We ran LDA on the (110) face of Ti2Ni [I4/mmm, tetragonal] (t_film = 12.6 Å) and found that its vacuum work function is 3.9 eV. When Bi substituting for V (next to 6 Se) in Mo2V2S3Se5 [P3m1] (1 in 6) is calculated with HSE06+D3(BJ), the total spin magnetic moment of the cell is 5.421 μ_B and the maximum site-projected spin moment is 1.307 μ_B. When a Pt_Co center in La3Co2Sn7 [P2/m, monoclinic] (1/4 substitution) is calculated with HSE06, the average DOS within approximately ±0.4 eV of the Fermi level is 0.438 states/eV per atom. When a neutral Ni vacancy (site 3 of 3) in IrCo6Ni5 [Cmmm] (36-atom cell, from the pure elements) is calculated with HSE06 (remark: doubtful: it includes the strain energy of another functional's geometry), the E_form is 0.7 eV. We ran r²SCAN+SOC on a neutral As_In center (site 2 of 4) in ordered InAs0.875Sb0.125 [R3, rhombohedral] (supercell size: 32 atoms, reference: pure elements) (remark: doubtful: it includes the strain energy of another functional's geometry) and found that its E_form is 1.0 eV. When the (100) surface of InGa4As5 [I-4m2] (4.1 Å film) is calculated with r²SCAN+rVV10, the EA is 3.7 eV. When the (10-10) face of FrSnAs [P63mc, hexagonal] (t_film = 3.7 Å) is calculated with HSE06, the calculated band gap is 0.9 eV. When the (001) face of NiCu2Sn4 [C2/m, monoclinic] (t_film = 10.3 Å) is calculated with PBEsol, the surface energy γ is 0.8 J m-2.